According to harmonic transition-state theory on r2SCAN+rVV10//rev-vdW-DF2, the reaction CH3CH* → CH3C* + H* on N-terminated ε-TaN(10-11) (remark: the same calculation in rev-vdW-DF2 missed its lab check on barriers) has a log10(kf/s⁻¹) at 200 °C of 9.4, a log10(kf/s⁻¹) at 300 °C of 10.1, a log10(kf/s⁻¹) at 400 °C of 10.6 and a log10 of the reverse rate coefficient in s⁻¹ per surface site at 300 °C, for unit coverages of the reacting species of 2.7. At the harmonic transition-state theory on r2SCAN+rVV10//rev-vdW-DF2 level, the reaction Ir(CH2CHCHCH2)(Cp)* + O* → Ir(cyclo[CCHCHCHCH])(CH2CHCHCH2)* + OH* on Ir(211) (remark: the same calculation in rev-vdW-DF2 missed its lab check on barriers; the barrier may be far too high, as the path may not begin at the reactant's lowest pose) shows a log10 of the forward rate constant in s⁻¹ at 200 °C, per site at unit coverages of -2.2, a log10 of the forward rate constant in s⁻¹ at 300 °C, per site at unit coverages of 0.5, a log10 of the forward rate constant in s⁻¹ at 400 °C, per site at unit coverages of 2.4 and a log10 of the reverse rate coefficient in s⁻¹ per surface site at 300 °C, for unit coverages of the reacting species of -14.8. According to harmonic transition-state theory on optB88-vdW//rev-vdW-DF2, the reaction Ti(CH3CH(CH2)CH3)Br3* + H* → TiBr3* + CH3CH(CH3)CH3* on Al-terminated γ-TiAl(110) (remark: the same calculation in rev-vdW-DF2 missed its lab check on barriers; a much lower path may exist) has a log10 of the forward rate constant in s⁻¹ at 200 °C, per site at unit coverages of 0.0, a log10 of the forward rate constant in s⁻¹ at 300 °C, per site at unit coverages of 2.4, a log10 of the forward rate constant in s⁻¹ at 400 °C, per site at unit coverages of 4.0 and a log10 of the reverse rate coefficient in s⁻¹ per surface site at 300 °C, for unit coverages of the reacting species of 0.7. According to harmonic transition-state theory on RPBE//rev-vdW-DF2, the reaction Cu(dmap)2* → Cu(CH3N(CH3)CH2C(CH3)O)(dmap)* + H* on Al-terminated θ-CuAl2(001) precovered with 3.8 CH3 per nm² (1.83 nm² cell, dmap: 1-dimethylamino-2-propoxide) (remark: the surface itself rearranges; the layer rearranges into a higher form than its reference, and a lower one may exist; the barrier may be too high, as the path starts above the reactants' lowest state; the search may have missed a lower arrangement of the layer; may be too fast, as any rise to the separated fragments isn't counted) has a log10(kf/s⁻¹) at 200 °C of -1.3, a log10(kf/s⁻¹) at 300 °C of 1.4 and a log10(kf/s⁻¹) at 400 °C of 3.3. At the harmonic transition-state theory on RPBE//rev-vdW-DF2 level, dissociation of adsorbed CH₃CHCH into CH₃CCH* and H* on Si-terminated NbSi₂(10-12) shows a log10(kf/s⁻¹) at 200 °C of 4.9, a log10(kf/s⁻¹) at 300 °C of 6.2, a log10(kf/s⁻¹) at 400 °C of 7.1 and a log10 of the reverse rate coefficient in s⁻¹ per surface site at 300 °C, for unit coverages of the reacting species of 5.6. According to harmonic transition-state theory on r2SCAN+rVV10//rev-vdW-DF2, the reaction SiH3* → SiH2* + H* on Sc/Si-terminated ScSi(010) (axes c < a < b) (remark: the same calculation in rev-vdW-DF2 missed its lab check on barriers) has a log10(kf/s⁻¹) at 200 °C of 10.5, a log10(kf/s⁻¹) at 300 °C of 10.8 and a log10(kf/s⁻¹) at 400 °C of 11.0. According to harmonic transition-state theory on RPBE//rev-vdW-DF2, the reaction cyclo[CCH2CH(O)CHCHCH]* → cyclo[CCHCH(O)CHCHCH]* + H* on Mo(110) has a log10(kf/s⁻¹) at 200 °C of 9.7, a log10(kf/s⁻¹) at 300 °C of 10.3, a log10(kf/s⁻¹) at 400 °C of 10.8 and a log10 of the reverse rate coefficient in s⁻¹ per surface site at 300 °C, for unit coverages of the reacting species of 6.6. According to harmonic transition-state theory on rev-vdW-DF2, the reaction AlH(CH2CHCH2)* → AlH* + CH2CHCH2* on Al/Ni-terminated NiAl(110) (remark: this method missed its lab check on barriers) has a log10(kf/s⁻¹) at 200 °C of 5.0, a log10(kf/s⁻¹) at 300 °C of 6.1, a log10(kf/s⁻¹) at 400 °C of 7.0 and a log10 of the reverse rate coefficient in s⁻¹ per surface site at 300 °C, for unit coverages of the reacting species of 9.6. At the harmonic transition-state theory on optB88-vdW//rev-vdW-DF2 level, the elementary step PF₂O* + * → PF₂* + O* on Rh(111) (remark: the same calculation in rev-vdW-DF2 missed its lab check on barriers) shows a log10(kf/s⁻¹) at 200 °C of -2.8, a log10(kf/s⁻¹) at 300 °C of -0.1, a log10(kf/s⁻¹) at 400 °C of 1.8 and a log10 of the reverse rate coefficient in s⁻¹ per surface site at 300 °C, for unit coverages of the reacting species of 2.5. At the harmonic transition-state theory on RPBE//rev-vdW-DF2 level, the surface reaction cyclo[CH(SiCl₂)CHCHCHCH]* → (C5H5)* + SiCl₂* over the Si-terminated (110) plane of Mo₃Si (remark: the barrier may be far too high, as the path may not begin at the reactant's lowest pose) shows a log10(kf/s⁻¹) at 200 °C of 5.5, a log10(kf/s⁻¹) at 300 °C of 7.1, a log10(kf/s⁻¹) at 400 °C of 8.2 and a log10 of the reverse rate coefficient in s⁻¹ per surface site at 300 °C, for unit coverages of the reacting species of 6.9. At the harmonic transition-state theory on optB88-vdW//rev-vdW-DF2 level, the reaction cyclo[CH(SiCl)CHCHCHCH]* → (Cp)* + SiCl* on Si-terminated C54-TiSi2(111) (remark: the same calculation in rev-vdW-DF2 missed its lab check on barriers) shows a log10(kf/s⁻¹) at 200 °C of 4.7, a log10(kf/s⁻¹) at 300 °C of 6.1 and a log10(kf/s⁻¹) at 400 °C of 7.1. According to harmonic transition-state theory on rev-vdW-DF2, the decomposition step of surface-bound cyclic CH(CH₂CH₃)CH₂CH₂CH₂CH₂ to cyclic C(CH₂CH₃)CH₂CH₂CH₂CH₂ plus adsorbed H on Co(0001) (remark: this method missed its lab check on barriers) has a log10(kf/s⁻¹) at 200 °C of 1.8, a log10(kf/s⁻¹) at 300 °C of 3.6, a log10(kf/s⁻¹) at 400 °C of 4.8, a log10 of the reverse rate coefficient in s⁻¹ per surface site at 300 °C, for unit coverages of the reacting species of 8.5 and a log₁₀ of the surface reaction probability per collision from the gas phase at 300 °C of -6.9. According to harmonic transition-state theory on optB88-vdW//rev-vdW-DF2, the CCH₂CH₂CCCH₂CHC + O → CCH₂CH₂CCCHCHC + OH reaction with all species adsorbed on Ru(0001) (remark: the same calculation in rev-vdW-DF2 missed its lab check on barriers) has a log10 of the forward rate constant in s⁻¹ at 200 °C, per site at unit coverages of -2.9, a log10 of the forward rate constant in s⁻¹ at 300 °C, per site at unit coverages of -0.2, a log10 of the forward rate constant in s⁻¹ at 400 °C, per site at unit coverages of 1.8 and a log10 of the reverse rate coefficient in s⁻¹ per surface site at 300 °C, for unit coverages of the reacting species of 4.4. At the harmonic transition-state theory on RPBE//rev-vdW-DF2 level, CHOH* dissociation to HCO* + H* on the IrAl(110) surface exposing both Al and Ir shows a log10(kf/s⁻¹) at 200 °C of 10.3, a log10(kf/s⁻¹) at 300 °C of 10.8, a log10(kf/s⁻¹) at 400 °C of 11.2 and a log10 of the reverse rate coefficient in s⁻¹ per surface site at 300 °C, for unit coverages of the reacting species of 5.1. According to harmonic transition-state theory on rev-vdW-DF2, the reaction Al(CH3)2(Cp)* → Al(CH3)(Cp)* + CH3* on Al/Co-terminated CoAl(110) (remark: this method missed its lab check on barriers; no saddle, as the path falls straight to the products) has a log10(kf/s⁻¹) at 200 °C of 13.0, a log10(kf/s⁻¹) at 300 °C of 13.1, a log10(kf/s⁻¹) at 400 °C of 13.1, a log10 of the reverse rate coefficient in s⁻¹ per surface site at 300 °C, for unit coverages of the reacting species of 0.7 and a log₁₀ of the surface reaction probability per collision from the gas phase at 300 °C of 0.0. According to harmonic transition-state theory on RPBE//rev-vdW-DF2, the reaction Si3H8* + F* → SiH3SiH2SiH2* + HF* on Si-terminated PtSi(011) (axes b < a < c) (remark: only an estimate, as no saddle converged) has a log10 of the forward rate constant in s⁻¹ at 200 °C, per site at unit coverages of -7.1, a log10 of the forward rate constant in s⁻¹ at 300 °C, per site at unit coverages of -3.7, a log10 of the forward rate constant in s⁻¹ at 400 °C, per site at unit coverages of -1.3 and a log10 of the reverse rate coefficient in s⁻¹ per surface site at 300 °C, for unit coverages of the reacting species of 2.9. According to harmonic transition-state theory on optB88-vdW//rev-vdW-DF2, the elementary step AlHBr* + * → AlBr* + H* on W(110) (remark: the same calculation in rev-vdW-DF2 missed its lab check on barriers) has a log10(kf/s⁻¹) at 200 °C of 9.8, a log10(kf/s⁻¹) at 300 °C of 10.4, a log10(kf/s⁻¹) at 400 °C of 10.8 and a log10 of the reverse rate coefficient in s⁻¹ per surface site at 300 °C, for unit coverages of the reacting species of 9.3. At the harmonic transition-state theory on r2SCAN+rVV10//rev-vdW-DF2 level, the reaction Ru(chd)(CO)2* → Ru(chd)(CO)* + CO* on Al-terminated RuAl(100) (chd: 1,3-cyclohexadiene) (remark: the same calculation in rev-vdW-DF2 missed its lab check on barriers) shows a log10(kf/s⁻¹) at 200 °C of -6.0, a log10(kf/s⁻¹) at 300 °C of -2.7, a log10(kf/s⁻¹) at 400 °C of -0.4 and a log10 of the reverse rate coefficient in s⁻¹ per surface site at 300 °C, for unit coverages of the reacting species of 1.2. At the harmonic transition-state theory on r2SCAN+rVV10//rev-vdW-DF2 level, SiF₂(ads) → SiF(ads) + F(ads) on hexagonal MoSi₂(10-11) (Si termination) (remark: the same calculation in rev-vdW-DF2 missed its lab check on barriers) shows a log10(kf/s⁻¹) at 200 °C of 8.6, a log10(kf/s⁻¹) at 300 °C of 9.2, a log10(kf/s⁻¹) at 400 °C of 9.7, a log10 of the reverse rate coefficient in s⁻¹ per surface site at 300 °C, for unit coverages of the reacting species of 9.7 and a log₁₀ of the surface reaction probability per collision from the gas phase at 300 °C of 0.0. At the harmonic transition-state theory on r2SCAN+rVV10//rev-vdW-DF2 level, SiH₂Cl* dissociation to SiH₂* + Cl* on the NiSi(111) surface exposing both Ni and Si (remark: the same calculation in rev-vdW-DF2 missed its lab check on barriers) shows a log10(kf/s⁻¹) at 200 °C of 8.8, a log10(kf/s⁻¹) at 300 °C of 9.4, a log10(kf/s⁻¹) at 400 °C of 9.9 and a log10 of the reverse rate coefficient in s⁻¹ per surface site at 300 °C, for unit coverages of the reacting species of 4.3. At the harmonic transition-state theory on r2SCAN+rVV10//rev-vdW-DF2 level, the reaction Ti(N(CH3)2)3* → Ti(N(CH3)2)2* + N(CH3)2* on Si-terminated TiSi(210) (axes b < c < a) (remark: the same calculation in rev-vdW-DF2 missed its lab check on barriers) shows a log10(kf/s⁻¹) at 200 °C of 4.3, a log10(kf/s⁻¹) at 300 °C of 6.1, a log10(kf/s⁻¹) at 400 °C of 7.3 and a log10 of the reverse rate coefficient in s⁻¹ per surface site at 300 °C, for unit coverages of the reacting species of 10.0. According to harmonic transition-state theory on r2SCAN+rVV10//rev-vdW-DF2, the reaction Hacac* → acac* + H* on Si-terminated MnP-type RhSi(011) (axes b < a < c) (Hacac: acetylacetone (enol), acac: acetylacetonate) (remark: the same calculation in rev-vdW-DF2 missed its lab check on barriers; the barrier may be too low, as DFT didn't follow the whole path) has a log10(kf/s⁻¹) at 200 °C of 9.6, a log10(kf/s⁻¹) at 300 °C of 10.1, a log10(kf/s⁻¹) at 400 °C of 10.4, a log10 of the reverse rate coefficient in s⁻¹ per surface site at 300 °C, for unit coverages of the reacting species of 5.2 and a log₁₀ of the surface reaction probability per collision from the gas phase at 300 °C of 0.0. At the harmonic transition-state theory on RPBE//rev-vdW-DF2 level, the reaction CH3CNHCH2* → CH3CNCH2* + H* on Ni-terminated δ-Ni2Si(100) (axes b < a < c) shows a log10(kf/s⁻¹) at 200 °C of -0.3, a log10(kf/s⁻¹) at 300 °C of 2.0, a log10(kf/s⁻¹) at 400 °C of 3.7 and a log10 of the reverse rate coefficient in s⁻¹ per surface site at 300 °C, for unit coverages of the reacting species of 2.7. At the harmonic transition-state theory on rev-vdW-DF2 level, NH₃* dissociation to NH₂* + H* on the CoSi(100) surface exposing both Co and Si (remark: this method missed its lab check on barriers) shows a log10(kf/s⁻¹) at 200 °C of 1.5, a log10(kf/s⁻¹) at 300 °C of 3.4, a log10(kf/s⁻¹) at 400 °C of 4.7, a log10 of the reverse rate coefficient in s⁻¹ per surface site at 300 °C, for unit coverages of the reacting species of 3.6 and a log₁₀ of the surface reaction probability per collision from the gas phase at 300 °C of -2.5.